Calculated properties

According to a mean-field microkinetic model on optB88-vdW//rev-vdW-DF2 (worse than guessing on published processes), thermal ALD of Mo on Mo(110) from Mo(PhMe)2, then NH3, then H2 (doses: 10 Pa for 2 s then 100 Pa for 10 s then 100 Pa for 10 s, with 5 s purges) (remark: this model missed its lab check; the model has no sink for the precursor's carbon, so any that stays limits growth; no growth of Mo, with solid C favoured; that may be false, as this functional puts deposition too far uphill) has a net number of Mo atoms deposited per unit area per cycle at 200 °C of 0.00 atoms/nm² and a net number of Mo atoms deposited per unit area per cycle at 400 °C of 0.034 atoms/nm².